crystal; symmetry; case; functional; remark; E_vac − E_CBM [eV]; experiment
SbBO3; P-1; sheet, 4 layers; HSE03; -; 2.44; -
KNa₂P(110) slab; Fm3̄m, No. 225; film thickness 5.1 Å; HSE06 hybrid DFT; -; 1.84; -
AlP3; -; (10-11) film, about 10 Å thick; GGA-PBEsol; -; 4.06; -
Ca₂Hf₃O₈(110) slab; C2/m, No. 12; film thickness 16.4 Å; DFT-LDA; -; 2.53; -
Mo2S3Se; Pmc21; sheet, 2 layers; DFT-LDA; doubtful; 4.75; -
half-Heusler TiRhSb(110) slab; -; film thickness 4.3 Å; HSE06 hybrid DFT; -; 3.71; -
Ca₂PN₃(001) slab; Cmce, No. 64; film thickness 11.2 Å; r2SCAN meta-GGA; -; 1.31; -
TlF; -; (010) film, about 9 Å thick; GGA-PBEsol; -; 2.76; -
BaMoF₆(112̄0) slab; R3̄m, No. 166; film thickness 11.2 Å; HISS; -; 4.78; -
GaAl₄P₄As(010) slab; Cm, No. 8; film thickness 3.9 Å; WC; -; 3.60; -
Na2PdH6; Fm-3m; (111) surface, 12.5 Å film; WC; -; 2.56; -
BiSb₅SeTe₈; Cm, No. 8; two-dimensional crystal, 1 layer thick; PBEsol+D3(BJ); doubtful; 4.37; -
BeSnSb₂; -; film, in (110) orientation,, around 11 Å in thickness, indices relative to the ordered structure's axes, outermost Sb exchanged for P; r2SCAN meta-GGA; -; 4.73; -
HfSnS3Se; Imm2; (110) surface, 10.4 Å film; TASK; -; 4.77; -
LiBaP; P-6m2; (11-20) surface, 8.7 Å film; WC; -; 1.39; -
MgCN₂ (magnesium cyanamide); I4̄2d, No. 122; (110) surface plane, film thickness 15.8 Å; HSE06 hybrid DFT; doubtful: the cells may differ in a second way, such as a distortion that only some of them made, so their differences needn't come from the stated change; 1.84; -
Pb₂CdTe₃(001) slab; Immm, No. 71; film thickness 13.2 Å; r2SCAN meta-GGA; -; 3.86; -
MnHfF₆(101̄0) slab; R3̄, No. 148; film thickness 8.3 Å; r2SCAN meta-GGA; -; 3.27; -
SrPbZn₂O₂S₂; P3m1, No. 156; two-dimensional crystal, 1 layer thick; DFT-LDA; doubtful; 6.10; -
Y2GeCl2; R-3m; sheet, 1 layer; DFT-LDA; -; 4.51; -
PH₄I; P4/nmm, No. 129; two-dimensional crystal, 1 layer thick; DFT-LDA; -; 2.52; -
perovskite neodymium scandate(001) slab; -; film thickness 11.1 Å; GGA-PBEsol; -; 3.58; -
SrCaSi(110) slab; F4̄3m, No. 216; film thickness 10.4 Å; r2SCAN meta-GGA; -; 2.52; -
PtOF₂; Pca2₁, No. 29; two-dimensional crystal, 1 layer thick; r2SCAN meta-GGA; -; 8.16; -
PbS (lead(II) sulfide); P6₃/mmc, No. 194; (112̄0) surface plane, film thickness 12.2 Å; revTPSS; -; 3.62; PbS (Fm-3m): electron affinity 4.6 eV (300 K)
Ag₂CdGeSeTe₃(010) slab; Cm, No. 8; film thickness 4.4 Å; PBEsol+D3; -; 3.77; -
BaV₂F₆(112̄0) slab; P3̄1m, No. 162; film thickness 5.5 Å; r2SCAN meta-GGA; not the ground state; 2.21; -
LaCuS2; Pnma; (100) surface, 7.2 Å film; HSE06 hybrid DFT; -; 2.78; -
Na5InS4; P21/m; (001) surface, 15.6 Å film; HSE06 hybrid DFT; -; 1.65; -
CaZrO₃ (calcium zirconate); -; film, in (010) orientation,, around 10 Å in thickness, indices relative to the ordered structure's axes, outermost Ca exchanged for Zn; mBEEF; -; 3.59; -
CaPb₂O₂Cl₂; -; Sb on the Pb site in a sheet, 1 of 10 replaced; r2SCAN meta-GGA; doubtful; 3.14; -
Ga₃AlSeTe₅(010) slab; Cm, No. 8; film thickness 6.2 Å; r²SCAN+rVV10; -; 4.17; -